Computed values

Crystal & Space group & Case & Theory & Remark & Result \\
\hline
Sr$_2$Cu$_6$P$_5$(101) surface & I4/mmm, no. 139 & thickness t = 4.1 Å & DFT-PBE & - & DOS within ~0.2 eV of E$_F$ 0.270 states/eV per atom \\
δ-Al$_3$Ni$_2$(0001) surface & - & thickness t = 14.6 Å & DFT (LDA) & - & DOS within ~0.2 eV of E$_F$ 0.253 states/eV per atom \\
1T-TiSe$_2$ & - & two-dimensional structure, 2L & PBE+rVV10L & - & DOS within ~0.2 eV of E$_F$ 0.271 states/eV per atom \\
cubic ZrN(001) surface & - & thickness t = 9.1 Å & DFT-r2SCAN & - & DOS within ~0.2 eV of E$_F$ 0.472 states/eV per atom \\
Rb$_2$OsBr$_6$(111) surface & Fm$\bar{3}$m, no. 225 & thickness t = 17.9 Å & DFT-PBEsol & - & DOS within ~0.2 eV of E$_F$ 0.578 states/eV per atom; spin polarisation in the vicinity of the Fermi level -99.07 %; largest local spin magnetic moment μ$_{spin}$ 1.167 μ_B \\
AuCuIn8 & C222 & (010) surface, 12.2 Å film & AM05 & doubtful & DOS within ~0.2 eV of E$_F$ 0.511 states/eV per atom \\
L10 CoPt & P4/mmm & (110) surface, 11.3 Å film & DFT-PBEsol & - & DOS within ~0.2 eV of E$_F$ 1.281 states/eV per atom; largest local spin magnetic moment μ$_{spin}$ 1.994 μ_B \\
Ni2SiGe & Pmc21 & (010) surface, 11.3 Å film & DFT-PBEsol & - & DOS within ~0.2 eV of E$_F$ 0.517 states/eV per atom \\
MgCuAl2 & Cmcm & - & DFT-PBEsol & - & DOS within ~0.2 eV of E$_F$ 0.275 states/eV per atom \\
YB$_6$(111) surface & Pm$\bar{3}$m, no. 221 & thickness t = 7.0 Å & DFT-PBEsol & doubtful & DOS within ~0.2 eV of E$_F$ 0.096 states/eV per atom \\
AgInSn & Amm2, no. 38 & - & DFT-r2SCAN & doubtful & DOS within ~0.2 eV of E$_F$ 0.325 states/eV per atom \\
Zr & Fm-3m & (111) surface, 10.3 Å film & DFT-PBEsol & - & DOS within ~0.2 eV of E$_F$ 1.582 states/eV per atom \\
hexagonal MgB$_2$(11$\bar{2}$0) surface & - & thickness t = 10.6 Å & PW91 & - & DOS within ~0.2 eV of E$_F$ 0.297 states/eV per atom \\
MnP-type PdSi(001) surface & Pnma, no. 62 & thickness t = 12.2 Å & DFT-PBE & - & DOS within ~0.2 eV of E$_F$ 0.394 states/eV per atom \\
WC-type CrC(11$\bar{2}$0) surface & P$\bar{6}$m2, no. 187 & thickness t = 6.7 Å & PW91 & doubtful & DOS within ~0.2 eV of E$_F$ 0.653 states/eV per atom \\
CuSn4 & Ccce & - & DFT-PBEsol & - & DOS within ~0.2 eV of E$_F$ 0.456 states/eV per atom \\
body-centered cubic Mo(001) surface & - & thickness t = 6.3 Å & PW91 & - & DOS within ~0.2 eV of E$_F$ 1.307 states/eV per atom \\
W$_3$Mo(0001) surface & R$\bar{3}$m, no. 166 & thickness t = 5.5 Å & DFT-r2SCAN & - & DOS within ~0.2 eV of E$_F$ 0.838 states/eV per atom \\
W$_2$Mo(110) surface & Cmme, no. 67 & thickness t = 5.1 Å & DFT (LDA) & - & DOS within ~0.2 eV of E$_F$ 1.063 states/eV per atom \\
α-Hf(10$\bar{1}$0) surface & - & thickness t = 11.1 Å & DFT-PBE & - & DOS within ~0.2 eV of E$_F$ 1.290 states/eV per atom \\
Cu2Zn & C2/m & (100) surface, 3.9 Å film & DFT-PBE & - & DOS within ~0.2 eV of E$_F$ 0.332 states/eV per atom \\
CoAg(11$\bar{2}$0) surface & P$\bar{6}$m2, no. 187 & thickness t = 9.2 Å & optB88-vdW & - & DOS within ~0.2 eV of E$_F$ 1.160 states/eV per atom; spin polarisation in the vicinity of the Fermi level -65.65 %; largest local spin magnetic moment μ$_{spin}$ 1.704 μ_B \\
β-PdZn(101) surface & P4/mmm, no. 123 & thickness t = 8.9 Å & DFT-r2SCAN & doubtful & DOS within ~0.2 eV of E$_F$ 0.289 states/eV per atom \\
alpha-Sr$_2$VO$_4$ & - & - & DFT-PBEsol & - & DOS within ~0.2 eV of E$_F$ 0.333 states/eV per atom; spin polarisation in the vicinity of the Fermi level 82.91 %; largest local spin magnetic moment μ$_{spin}$ 0.683 μ_B \\